crystal  system  theory  remark  ΔE vs. B(ads) [eV]
subsurface interstitial B under the Si-terminated tetragonal WSi2(112) surface  1.2 B atoms/nm², most stable site 2.15 to 4.3 Å deep  r2SCAN+rVV10 on rescaled rev-vdW-DF2 geometries  the same calculation in rev-vdW-DF2 missed its lab check on pure metals; reference state: metastable, as a structure with a displaced host atom lies lower  -0.36